First-principles data

- VMnRuZn in F-43m, Hg substituting for Zn, 1 in 8: PBEsol (remark: doubtful) substitution energy E_sub 1.5 eV
- trigonal Hf₅Si₃ in No. 162, Sr atom occupying a Hf lattice site (SrHf) (15-fold site), substituted fraction x = 1/30: r²SCAN substitution energy E_sub 2.6 eV
- rhombohedral Ti₃Mo₃Ru₇ in No. 160, Hf atom occupying a Mo lattice site (HfMo) (next to 4 Mo and 12 Ru), substituted fraction x = 1/12: r2SCAN-L (remark: doubtful: it includes the strain energy of another functional's geometry) substitution energy E_sub -2.0 eV
- HfGa2-type TiAl₂, Zn atom occupying a Ti lattice site (ZnTi), substituted fraction x = 1/8: PET-OMat-S (machine-learned potential) substitution energy E_sub 1.6 eV
- monoclinic NbW₃S₇Se in No. 8, As atom occupying a S lattice site (AsS) (site 4 of 7), substituted fraction x = 1/14: HSE06+D3(BJ) (remark: doubtful: it includes the strain energy of another functional's geometry) substitution energy E_sub 2.4 eV
- cubic V₇Ge in No. 200, As atom occupying a Ge lattice site (As(Ge)), substituted fraction x = 1/4: LDA (remark: doubtful: it includes the strain energy of another functional's geometry) substitution energy E_sub -0.6 eV
- chalcopyrite CuBSe₂ in No. 122, Fe atom occupying a Cu lattice site (FeCu), substituted fraction x = 1/8: r²SCAN substitution energy E_sub 0.8 eV
- stannite-type Cu₂CdSiTe₄, Be atom occupying a Cu lattice site (BeCu), substituted fraction x = 1/8: SevenNet-0+D3(BJ) (machine-learned potential) substitution energy E_sub -0.3 eV
- TaSSe, Br atom occupying a S lattice site (BrS) in a sheet, substituted fraction x = 1/12: LDA (remark: doubtful: it includes the strain energy of another functional's geometry) substitution energy E_sub -0.4 eV
- tetragonal Hf₄PtPd in No. 123, Al atom occupying a Pt lattice site (AlPt), substituted fraction x = 1/4: r²SCAN substitution energy E_sub 1.9 eV
- trigonal Ga₃P₂As in No. 156, Si atom occupying a Ga lattice site (SiGa) (site 4 of 6), substituted fraction x = 1/18: r²SCAN substitution energy E_sub 1.7 eV
- CuSn2S4 in I41/amd, Ag substituting for Cu, 1 in 4: OFR2 (remark: doubtful: it includes the strain energy of another functional's geometry) substitution energy E_sub 0.4 eV
- trigonal ZrSn₃S₆Se₂ in No. 156, P atom occupying a S lattice site (PS) (site 4 of 6), substituted fraction x = 1/18: r2SCAN+D3(BJ) substitution energy E_sub 2.3 eV
- orthorhombic CoPSe in No. 29, As atom occupying a P lattice site (AsP), substituted fraction x = 1/8: MS0 (remark: doubtful: it includes the strain energy of another functional's geometry) substitution energy E_sub 0.2 eV
- orthorhombic WAlO₄ in No. 65, La atom occupying a W lattice site (LaW), substituted fraction x = 1/4: PET-OMAD-S (machine-learned potential) substitution energy E_sub 0.5 eV
- Ag2TeI6, Sb substituting for Te in a sheet, 1 in 4: PBEsol substitution energy E_sub -0.5 eV
- trigonal CoSi₄ in No. 152, Ge atom occupying a Si lattice site (GeSi) (site 2 of 3), substituted fraction x = 1/24: r²SCAN substitution energy E_sub 0.2 eV
- TiO2-II in Pbcn, Lu substituting for Ti, 1 in 16: LDA (remark: doubtful: it includes the strain energy of another functional's geometry) substitution energy E_sub 1.7 eV
- monoclinic Zr₆N₅ in No. 12, C atom occupying a N lattice site (CN) (site 1 of 3), substituted fraction x = 1/15: SevenNet-0 (machine-learned potential) substitution energy E_sub 1.4 eV
- L12 MnNi₃ in No. 221, Re atom occupying a Ni lattice site (ReNi), substituted fraction x = 1/24: PBEsol (remark: doubtful) substitution energy E_sub 0.3 eV
- reidite (ZrSiO₄), Ru atom occupying a Zr lattice site (RuZr), substituted fraction x = 1/4: PET-OMat-S (machine-learned potential) substitution energy E_sub 10.1 eV
- trigonal CsAu₃S₂ in No. 164, Cl atom occupying a S lattice site (ClS), substituted fraction x = 1/12: SCAN+rVV10 (remark: doubtful: it includes the strain energy of another functional's geometry) substitution energy E_sub 0.8 eV
- monoclinic InGaSTe in No. 6, Cl atom occupying a Te lattice site (ClTe) (4-fold site), substituted fraction x = 1/8: SCAN+rVV10 (remark: doubtful: it includes the strain energy of another functional's geometry) substitution energy E_sub -0.3 eV
- MnAu5Al in P4/mmm, Co substituting for Mn, 1 in 4: r²SCAN (remark: doubtful: the run may have ended in a false, metastable or unconverged electronic or spin state) substitution energy E_sub 1.6 eV